Simulation summary

Within ωB97M-V/SMD//B3LYP-D4 with no outer waters, the formation of dissolved [Pt(SO4)(H2O)3] from [Pt(H2O)4]²⁺ and SO4²⁻ in water with release of H2O (ligand, in any protonation state: sulfate) (remark: this method missed its lab check; the method's mean absolute error on like measurements is 8.1 log units) is found to have a common logarithm of the equilibrium binding constant at 25 °C of 15.4 and a standard Gibbs free energy of reaction at 25 °C of -88.0 kJ mol⁻¹.